compound & symmetry & functional & result & experiment \\
\hline
GdGaCl & P-3m1 & r2SCAN+rVV10 & density 5.96 g/cc; formation energy with respect to competing phases 1 meV/atom; cohesive energy E$_c$ 4.49 eV atom⁻¹ & - \\
SmFeAl$_4$ & No. 51 & r2SCAN & density 4.95 g/cc; formation energy with respect to competing phases 39 meV/atom; density of states at the Fermi level 0.38 per eV per atom & - \\
MgTi2Te4 & C2/m & r2SCAN & density 5.64 g/cc; formation energy with respect to competing phases 19 meV/atom; cohesive energy E$_c$ 3.78 eV atom⁻¹; density of states at the Fermi level 0.24 per eV per atom & - \\
CaAgAs & No. 189 & r2SCAN & density 5.78 g/cc; formation energy with respect to competing phases -44 meV/atom; cohesive energy E$_c$ 3.51 eV atom⁻¹; density of states at the Fermi level 0.00 per eV per atom & - \\
TiFe$_2$B$_4$ & No. 71 & r2SCAN & density 5.77 g/cc; formation energy with respect to competing phases 54 meV/atom; cohesive energy E$_c$ 6.10 eV atom⁻¹; density of states at the Fermi level 0.34 per eV per atom & - \\
Ni5Al2Ge & I4/mmm & r2SCAN & density 7.65 g/cc; formation energy with respect to competing phases 60 meV/atom; cohesive energy E$_c$ 4.68 eV atom⁻¹; density of states at the Fermi level 0.46 per eV per atom & - \\
beta-dinickel diphosphate & - & r2SCAN+U & density 4.18 g/cc; formation energy with respect to competing phases 10 meV/atom & density 4.1698 g/cm³ (β, single crystal, 853 K, X-ray density, high-temperature Weissenberg X-ray) \\
AgHg$_2$AlTe$_4$ & No. 82 & r2SCAN & density 6.58 g/cc; formation energy with respect to competing phases 6 meV/atom; cohesive energy E$_c$ 2.37 eV atom⁻¹ & - \\
RbDyO$_2$ & No. 166 & r2SCAN & density 6.82 g/cc; formation energy with respect to competing phases -110 meV/atom & - \\
Cu4CdZnSn2S8 & P-42m & r2SCAN+rVV10 & density 4.75 g/cc; formation energy with respect to competing phases 11 meV/atom; cohesive energy E$_c$ 3.74 eV atom⁻¹ & - \\
LiBi$_4$Nb$_3$O$_{14}$ & No. 15 & r2SCAN+rVV10 & density 7.54 g/cc; formation energy with respect to competing phases -8 meV/atom; cohesive energy E$_c$ 5.52 eV atom⁻¹ & - \\
2H-CuAlO2 & P63/mmc & r2SCAN+U+rVV10 & density 5.16 g/cc; formation energy with respect to competing phases -44 meV/atom & CuAlO2 (delafossite, R-3m): density 5.06 g/cm³ \\
ScGaO3 & P63cm & r2SCAN & density 4.97 g/cc; formation energy with respect to competing phases -1 meV/atom; cohesive energy E$_c$ 6.05 eV atom⁻¹ & - \\
In5Bi2Te & Cm & r2SCAN+rVV10 & density 7.99 g/cc; formation energy with respect to competing phases 46 meV/atom; cohesive energy E$_c$ 2.67 eV atom⁻¹; density of states at the Fermi level 0.43 per eV per atom & - \\
Y$_2$Sc$_2$Tl$_2$O & No. 139 & r2SCAN & density 7.38 g/cc; formation energy with respect to competing phases -51 meV/atom; cohesive energy E$_c$ 4.65 eV atom⁻¹; density of states at the Fermi level 0.15 per eV per atom & - \\
Ta$_7$Mo & No. 123 & r2SCAN+rVV10 & density 16.13 g/cc; formation energy with respect to competing phases 14 meV/atom; cohesive energy E$_c$ 8.10 eV atom⁻¹; density of states at the Fermi level 1.13 per eV per atom & - \\
TaMo$_4$ & No. 87 & r2SCAN & density 11.69 g/cc; formation energy with respect to competing phases 6 meV/atom; cohesive energy E$_c$ 6.20 eV atom⁻¹; density of states at the Fermi level 0.43 per eV per atom & - \\
Ti$_5$Al$_3$N & No. 193 & r2SCAN & density 4.12 g/cc; formation energy with respect to competing phases 100 meV/atom; cohesive energy E$_c$ 5.03 eV atom⁻¹; density of states at the Fermi level 0.65 per eV per atom & - \\
Mg$_2$AlSbN$_4$ & No. 31 & r2SCAN & density 4.20 g/cc; formation energy with respect to competing phases 20 meV/atom; cohesive energy E$_c$ 4.39 eV atom⁻¹ & - \\
TaNb$_2$WS$_8$ & No. 44 & rev-vdW-DF2 & density 5.97 g/cc; formation energy with respect to competing phases 9 meV/atom; density of states at the Fermi level 0.64 per eV per atom & - \\
Ac3PbC & Pm-3m & r2SCAN+rVV10 & density 9.24 g/cc; formation energy with respect to competing phases 78 meV/atom; cohesive energy E$_c$ 4.84 eV atom⁻¹; density of states at the Fermi level 0.51 per eV per atom & - \\
LiSr$_3$SbO$_6$ & No. 167 & r2SCAN+rVV10 & density 5.28 g/cc; formation energy with respect to competing phases -57 meV/atom; cohesive energy E$_c$ 5.14 eV atom⁻¹ & - \\
HfGeTe3 & Pnma & r2SCAN & density 6.29 g/cc; formation energy with respect to competing phases 30 meV/atom; cohesive energy E$_c$ 4.00 eV atom⁻¹ & - \\
ordered Mg$_{0.5}$Hg$_{0.5}$Se & No. 122 & r2SCAN & density 5.71 g/cc; formation energy with respect to competing phases 17 meV/atom; cohesive energy E$_c$ 2.66 eV atom⁻¹ & - \\
2H-tungsten(IV) sulfide & - & r2SCAN+rVV10 & density 7.58 g/cc; formation energy with respect to competing phases -919 meV/atom; cohesive energy E$_c$ 5.75 eV atom⁻¹ & density 7.4 g/cm³, cohesive energy 5.71 eV per atom (heats of formation) \\
chalcopyrite AgInS2 & I-42d & r2SCAN & density 4.84 g/cc; formation energy with respect to competing phases -31 meV/atom; cohesive energy E$_c$ 3.37 eV atom⁻¹ & density 5 g/cm³ (chalcopyrite, X-ray) \\
Mn$_3$Co$_4$Si & No. 139 & r2SCAN & density 7.97 g/cc; formation energy with respect to competing phases 39 meV/atom; cohesive energy E$_c$ 4.44 eV atom⁻¹; density of states at the Fermi level 0.54 per eV per atom & - \\
Rh$_7$Pd & No. 225 & r2SCAN & density 12.38 g/cc; formation energy with respect to competing phases 55 meV/atom; cohesive energy E$_c$ 5.22 eV atom⁻¹; density of states at the Fermi level 1.48 per eV per atom & - \\
Sc$_3$MgNi$_4$ & No. 166 & r2SCAN & density 5.40 g/cc; formation energy with respect to competing phases 31 meV/atom; cohesive energy E$_c$ 4.44 eV atom⁻¹; density of states at the Fermi level 0.63 per eV per atom & - \\
Co$_6$Si$_2$B & No. 189 & r2SCAN & density 7.73 g/cc; formation energy with respect to competing phases 44 meV/atom; cohesive energy E$_c$ 5.11 eV atom⁻¹; density of states at the Fermi level 0.49 per eV per atom & - \\
Ag2HgSiTe3S & Cm & r2SCAN+rVV10 & density 6.26 g/cc; formation energy with respect to competing phases 66 meV/atom; cohesive energy E$_c$ 2.98 eV atom⁻¹ & - \\
spinel Cu2GeO4 & I41/amd & r2SCAN+U & density 5.88 g/cc; formation energy with respect to competing phases 16 meV/atom & - \\